Simulation summary

HSE06 gives a Cl–vacancy defect pair (Cl(C)–v(Si)) in 4H-SiC in P63mc (4H polytype, charge +2, spin 3/2, on the hexagonal site of Si and the quasi-cubic site of C, about Cs symmetry, nucleus: Si with 4 C at 1.85 to 1.89 Å, 1.85 Å from the atom with the most spin, mean of 2 alike) (remark: a state with opposed spins is lower; the ground state is unsure; the isotropic part lacks core polarization) an A_iso(²⁹Si) of 11.0 MHz and a ²⁹Si anisotropic HFCC A_aniso (A∥ = A_iso + 2A_aniso) of 0.12 MHz.
r2SCAN on HSE06 geometries predicts that vanadium at an interstitial site in Si (charge +1, spin 2, about D2d symmetry, nucleus: Si with 4 Si at 2.35 to 2.36 Å, 5.95 Å from the atom with the most spin, mean of 8 alike) (remark: the ground state is unsure; the isotropic part lacks core polarization) has an A_iso(²⁹Si) of -3.75 MHz and a ²⁹Si anisotropic HFCC A_aniso (A∥ = A_iso + 2A_aniso) of -0.20 MHz.
PBEsol on HSE06 geometries predicts that Cr substituting for Si (Cr(Si)) in α-quartz SiO2 in P3221 (charge +1, spin 1/2, about C2 symmetry, nucleus: Si with 4 O at 1.59 to 1.67 Å, 3.17 Å from the atom with the most spin, mean of 2 alike) (remark: the isotropic part lacks core polarization) has an A_iso(²⁹Si) of -6.64 MHz and a ²⁹Si anisotropic HFCC A_aniso (A∥ = A_iso + 2A_aniso) of -0.93 MHz.
r2SCAN on HSE06 geometries predicts that Si on Hf's site in HfZrO4 in Pc (polar orthorhombic phase, Hf and Zr in alternate (001) planes, charge -1, spin 1/2, about C1 symmetry, nucleus: Si with 3 O at 1.67 to 1.70 Å, part of the defect and with the most spin) (remark: the isotropic part lacks core polarization) has an A_iso(²⁹Si) of -1685 MHz and a ²⁹Si anisotropic HFCC A_aniso (A∥ = A_iso + 2A_aniso) of -58.0 MHz.
r2SCAN on HSE06 geometries gives a missing N atom (v(N)) in beta-Si3N4 (charge -2, spin 1/2, on the N site with 3 Si at a mean 1.74 Å, about Cs symmetry, nucleus: Si with 4 N at 1.70 to 1.75 Å, 3.23 Å from the atom with the most spin) (remark: the isotropic part lacks core polarization) an A_iso(²⁹Si) of -74.5 MHz and a ²⁹Si anisotropic HFCC A_aniso (A∥ = A_iso + 2A_aniso) of -3.20 MHz.
HSE06 predicts that Sb substituting for Si (Sb(Si)) in sinoite (Si2N2O) (charge 0, spin 1/2, about C1 symmetry, nucleus: Si with 1 O at 1.64 Å and 3 N at 1.71 to 1.73 Å, 3.09 Å from the atom with the most spin) (remark: the isotropic part lacks core polarization) has an A_iso(²⁹Si) of 10.1 MHz and a ²⁹Si anisotropic HFCC A_aniso (A∥ = A_iso + 2A_aniso) of -0.91 MHz.